We ran DD-PBE0 on HSE06 geometries on a Ta_Ga center in gallium(III) arsenide (charge +1, spin 1/2, about D2d symmetry, nucleus: As with 4 Ga at 2.45 to 2.46 Å, 4.7 Å from the atom with the most spin, mean of 8 alike) (remark: the isotropic part lacks core polarization) and found that its isotropic part of the ⁷⁵As hyperfine interaction is 2.01 MHz and its axial hyperfine interaction parameter b for ⁷⁵As (where A∥ = a + 2b) is 0.68 MHz.